Computed values

Compound, Space group, Case, Method, Remark, Result
"silanol-terminated SiO2 (α-cristobalite, (101) face) with 4.9 single ≡Si–OH sites per nm²", -, "N atom (in C12H16HfN; bonded to 2 H and Hf; accepting 2 H bonds from O) of the adsorbed product of the step O-Hf(MeCp)2(OMe)* + NH3 → O-Hf(MeCp)2(NH2)* + MeOH (earlier: Hf(MeCp)2Me(OMe) binds at O-H and loses Me as CH4), coverage 0.61 per nm²", r2SCAN ΔSCF on r2SCAN+rVV10 geometries, not checked against measurements; the product may have lower forms, XPS chemical shift of N 1s vs. N bonded to 3 H in NH3(g) -2.09 eV; initial-state term of ΔE_B(N 1s) relative to N attached to 3 H in NH3 gas 0.47 eV; final-state contribution to the N 1s core-level shift relative to N bonded to 3 H in gas-phase NH3 -2.56 eV
β-Si3N4, -, "Si self-interstitial (Si_i), charge +2, atom: N with 4 Si at 1.79 to 2.06 Å, 2.1 Å from the defect", r2SCAN ΔSCF, such values missed their lab check, N 1s XPS chemical shift vs. the equivalent site in the defect-free crystal 2.03 eV; N 1s core-level binding energy shift relative to the average over N sites in the perfect crystal 2.14 eV; initial-state contribution to the N 1s core-level shift relative to the same site in the perfect crystal 2.47 eV; final-state term of the N 1s CLS (referenced to the equivalent site in the defect-free bulk) -0.44 eV
Ru(0001)-(1×1)-H with H in all fcc hollows, -, "N atom (in C8H25MoN4; bonded to 2 C and Mo; N-C 1.45 Å, N-Mo 1.97 Å; one of 2 alike) of reacted Mo(NMe2)4 (turned into C8H25MoN4 (with H from the slab, on Ru)), coverage 0.99 per nm²", PBEsol ΔSCF on r2SCAN+rVV10 geometries, not checked against measurements; other products may be lower, "core-level N 1s binding-energy shift (relative to N bonded to 2 C and Mo in gaseous Mo(NMe2)4, after adding the adsorbate-free surface's work function) 0.21 eV"
monoclinic HfO2, P21/c, "H–N defect pair (H_i–N_i), charge +2, atom: N with 1 H at 1.03 Å, 2 O at 1.44 to 1.45 Å and 3 Hf at 2.45 to 2.93 Å, part of the defect", PBEsol ΔSCF on r2SCAN geometries, such values missed their lab check, N 1s core-level binding energy shift relative to substitutional N on the O site in charge state -1 7.42 eV